Calculated properties

Fe on Ga's site near the interface of Al2O3 on GaN(0001), 3.4 Å into the GaN from interface 1, the Ga face, (0001), of GaN against Al2O3
functional: TASK
remark: one site in one model; shallow levels aren't counted
stable charge state at the VBM of GaN: 0.00 e
stable charge state at the CBM of GaN: -1 e

interstitial O near the HfO2/GaN(0001) interface, 0.5 Å into the GaN from interface 1, the Ga face, (0001), of GaN against HfO2, bonded to 4 Ga at charge +1, bonded to 1 Ga + 1 Hf + 1 N at charge 0
functional: TASK
remark: one site in one model; shallow levels aren't counted; includes a wider rearrangement of the stack; the defect moves or rebonds away from this site; its depth differs with its charge
stable charge state at the VBM of GaN: 1 e
stable charge state at the CBM of GaN: 0.00 e

zinc on the gallium site near the interface of Si3N4 on polar-face GaN, 3.5 Å inside GaN from interface 1, Si3N4/GaN on the (0001) Ga face
functional: HISS
remark: one site in one model; shallow levels aren't counted
stable charge state at the VBM of GaN: 0.00 e
stable charge state at the CBM of GaN: -1 e

V_Ga close to the coherent Al0.5Ga0.5N/GaN(0001) heterointerface, Al0.5Ga0.5N strained to GaN, GaN (0001) Ga-face against Al0.5Ga0.5N, interface 1, 6.2 Å into GaN, site bonded to 4 N
functional: TASK
remark: one site in one model; shallow levels aren't counted; the defect moves or rebonds away from this site
stable charge state at the VBM of GaN: 3 e
stable charge state at the CBM of GaN: -3 e